Simulation summary

Task: estimate the r²SCAN+rVV10 result for the Ta(110)–Al-ended AlB2(0001) (aluminium diboride type) interface (remark: this method failed its lab check).
Answer: interfacial work of separation 4.23 J/m², min(W_sep, 2γ_metal) 4.23 J/m² and contact angle (CA) 61 degrees